DFT results

r2SCAN predicts that Ta diffusing along a symmetric Σ5 (210)[001] tilt boundary in BCC molybdenum (remark: this method missed its lab check) has an energy of the substitutional Ta above the most stable state of Ta there of 0.00 eV and an energy of the Ta interstitial or interstitialcy above the most stable state of Ta there of 2.05 eV.